With r2SCAN+rVV10, we obtain for an isolated slab with 6 metal-atom layers built from bulk P21/c Hf₀.₅Zr₀.₅O₂ in the (1̄11) orientation (Hf and Zr in alternate planes, with 2 H2O taken up on each face, doped with 2 N for O and 1 O vacancy per 44 Å² cell, dopants in the outermost cation layer at the face with the higher vacuum level before doping) (remark: this method missed its lab check) a segregation energy relative to the middle of the film (negative if favorable) of -2.077 eV per N.